First-principles data

[DFT (r2SCAN)] CaIrAl6 [P4/mmm]: interband part of Im ε(ω) at a photon energy of 3 eV = 14, interband part of Im ε(ω) at a photon energy of 5 eV = 5.5
[DFT (r2SCAN)] CaPtZn3 [Cmcm]: interband part of Im ε(ω) at a photon energy of 0.5 eV = 93, interband part of Im ε(ω) at a photon energy of 0.75 eV = 66, interband part of Im ε(ω) at a photon energy of 1 eV = 53, interband part of Im ε(ω) at a photon energy of 1.25 eV = 37, interband part of Im ε(ω) at a photon energy of 1.5 eV = 26, interband part of Im ε(ω) at a photon energy of 2 eV = 15
[DFT (r2SCAN)] LaTa4Ge2 [Cmmm]: interband part of Im ε(ω) at a photon energy of 0.5 eV = 62, interband part of Im ε(ω) at a photon energy of 0.75 eV = 38, interband part of Im ε(ω) at a photon energy of 1 eV = 31, interband part of Im ε(ω) at a photon energy of 1.25 eV = 27, interband part of Im ε(ω) at a photon energy of 1.5 eV = 23, interband part of Im ε(ω) at a photon energy of 2 eV = 19
[DFT (r2SCAN)] TaCo4Al3 [I4/mmm]: interband part of Im ε(ω) at a photon energy of 0.5 eV = 27, interband part of Im ε(ω) at a photon energy of 0.75 eV = 23, interband part of Im ε(ω) at a photon energy of 1 eV = 19, interband part of Im ε(ω) at a photon energy of 1.25 eV = 19, interband part of Im ε(ω) at a photon energy of 1.5 eV = 21, interband part of Im ε(ω) at a photon energy of 2 eV = 15
[r2SCAN+rVV10] La8SnSb3Te4 [R-3m]: interband part of Im ε(ω) at a photon energy of 0.5 eV = 1.2, interband part of Im ε(ω) at a photon energy of 0.75 eV = 0.54, interband part of Im ε(ω) at a photon energy of 1 eV = 0.63, interband part of Im ε(ω) at a photon energy of 1.25 eV = 3.4, interband part of Im ε(ω) at a photon energy of 1.5 eV = 5.4, interband part of Im ε(ω) at a photon energy of 2 eV = 6.4
[DFT (r2SCAN)] SrLa2Mg [P4mm]: interband part of Im ε(ω) at a photon energy of 0.5 eV = 87, interband part of Im ε(ω) at a photon energy of 0.75 eV = 55, interband part of Im ε(ω) at a photon energy of 1 eV = 41, interband part of Im ε(ω) at a photon energy of 1.25 eV = 30, interband part of Im ε(ω) at a photon energy of 1.5 eV = 24, interband part of Im ε(ω) at a photon energy of 2 eV = 15
[DFT (r2SCAN)] Ca4Au3Sn [Pmm2]: interband part of Im ε(ω) at a photon energy of 3 eV = 6.5, interband part of Im ε(ω) at a photon energy of 5 eV = 4.9
[DFT (r2SCAN)] Zr2Mn2In [Cmmm]: interband part of Im ε(ω) at a photon energy of 0.5 eV = 50, interband part of Im ε(ω) at a photon energy of 0.75 eV = 35, interband part of Im ε(ω) at a photon energy of 1 eV = 29, interband part of Im ε(ω) at a photon energy of 1.25 eV = 27, interband part of Im ε(ω) at a photon energy of 1.5 eV = 28, interband part of Im ε(ω) at a photon energy of 2 eV = 22
[DFT (r2SCAN)] NiRh4Ge2 [R-3m]: interband part of Im ε(ω) at a photon energy of 0.5 eV = 41, interband part of Im ε(ω) at a photon energy of 0.75 eV = 52, interband part of Im ε(ω) at a photon energy of 1 eV = 48, interband part of Im ε(ω) at a photon energy of 1.25 eV = 35, interband part of Im ε(ω) at a photon energy of 1.5 eV = 29, interband part of Im ε(ω) at a photon energy of 2 eV = 21
[r2SCAN+rVV10] La6Pt2AsSe3 [C2/m]: interband part of Im ε(ω) at a photon energy of 0.5 eV = 52, interband part of Im ε(ω) at a photon energy of 0.75 eV = 30, interband part of Im ε(ω) at a photon energy of 1 eV = 15, interband part of Im ε(ω) at a photon energy of 1.25 eV = 8.0, interband part of Im ε(ω) at a photon energy of 1.5 eV = 5.8, interband part of Im ε(ω) at a photon energy of 2 eV = 3.3
[DFT (r2SCAN)] La2Pd4AlSi3 [P-4m2]: interband part of Im ε(ω) at a photon energy of 3 eV = 7.6, interband part of Im ε(ω) at a photon energy of 5 eV = 7.3
[r2SCAN+rVV10] Sr2Rh3AgBi4 [P-4m2]: interband part of Im ε(ω) at a photon energy of 0.5 eV = 60, interband part of Im ε(ω) at a photon energy of 0.75 eV = 38, interband part of Im ε(ω) at a photon energy of 1 eV = 28, interband part of Im ε(ω) at a photon energy of 1.25 eV = 20, interband part of Im ε(ω) at a photon energy of 1.5 eV = 14, interband part of Im ε(ω) at a photon energy of 2 eV = 9.2